PET-OMat-S+D3(BJ) (machine-learned potential) gives the (100) face of In2AlAs3 [No. 5] (12.6 Å thick film) a specific surface energy of 0.78 J/m^2.
DFT (r2SCAN) gives the (110) face of Cs2GeBr6 [No. 225] (15.1 Å thick film) a specific surface energy of 0.12 J/m^2.
DFT (r2SCAN) gives the (100) surface of In4GaAs4Sb [I-4m2] (6.5 Å film) a specific surface energy of 0.57 J/m^2.
r2SCAN+SOC gives the (110) surface of Zr2VN2 [C2/m] (12.3 Å film) (remark: doubtful: it includes the strain energy of another functional's geometry) a specific surface energy of 2.74 J/m^2.
LDA+U gives the (110) surface of Sr2V2O7 [C2/m] (17.6 Å film) (remark: doubtful: it includes the strain energy of another functional's geometry) a specific surface energy of 0.71 J/m^2.
AM05 predicts that the (110) face of ZrGeO4 [No. 141] (9.5 Å thick film) (remark: doubtful: it includes the strain energy of another functional's geometry) has a specific surface energy of 1.06 J/m^2.
DFT (PBEsol) predicts that the (001) face of RuRh2 [No. 139] (17.0 Å thick film) has a specific surface energy of 2.72 J/m^2.
r2SCAN+D3(BJ) predicts that the (010) face of Ga2Al3As5 [No. 8] (8.0 Å thick film) has a specific surface energy of 0.94 J/m^2.
DFT (r2SCAN) predicts that the (111) face of Pd6Zn2B [No. 225] (9.1 Å thick film) has a specific surface energy of 1.41 J/m^2.
SOGGA gives the (100) face of Ni3Al2 [No. 43] (6.3 Å thick film) (remark: doubtful: it includes the strain energy of another functional's geometry) a specific surface energy of 2.25 J/m^2.
hybrid DFT (HSE06) predicts that the (010) face of ZrTi4Ir [No. 12] (4.5 Å thick film) (remark: doubtful: it includes the strain energy of another functional's geometry) has a specific surface energy of 1.93 J/m^2.
DFT (r2SCAN) gives the (10-10) face of Mg3PdAl3Ge2 [No. 189] (17.5 Å thick film) a specific surface energy of 0.95 J/m^2.
DFT (r2SCAN) predicts that the (010) surface of Hg3STe2 [Cmc21] (3.8 Å film) has a specific surface energy of 0.13 J/m^2.
PBEsol+D3 predicts that the (11-20) face of In3Ga2P4Sb [No. 160] (8.2 Å thick film) (remark: doubtful: it includes the strain energy of another functional's geometry) has a specific surface energy of 0.66 J/m^2.
hybrid DFT (HSE06) predicts that the (101) face of Ba2Sr4Bi3O2 [No. 139] (9.9 Å thick film) (remark: doubtful: it includes the strain energy of another functional's geometry) has a specific surface energy of 0.52 J/m^2.
DFT (r2SCAN) predicts that the (001) face of PdHg [No. 198] (5.2 Å thick film) has a specific surface energy of 0.75 J/m^2.